DFT results

HISS run on N dangling bond (backed by two Si) near the interface of nitrided SiO2 on Si0.75Ge0.25(110) strained to Si, 0.2 Å from interface 2 on the Si0.75Ge0.25 side (remark: one site in one model; one charge is only metastable; the defect moves or rebonds away from this site; the same calculation in HSE06 failed its lab check on Si and SiC) finished: transition level above valence band of Si0.75Ge0.25 (0/-1) = 1.38 eV